Simulation summary

MACE-MPA-0 (machine-learned potential) predicts that Zr$_5$Se$_5$O$_3$ (Cm) (remark: doubtful: the cell and its end members may not have kept one structure) has a ΔE$_{mix}$ vs. R-3m Zr$_5$O$_8$ and R-3m Zr$_5$Se$_8$ of 15.81 meV per atom.